According to ωB97X-D3(BJ), the gas-phase protolysis MnCp2 + PH3 → Mn(PH2)Cp + CpH has a R_H–P (reacting bond in reactant 2) of 1.42 angstrom and a Mayer bond order of the reacting H-P bond in the second reactant of 0.98.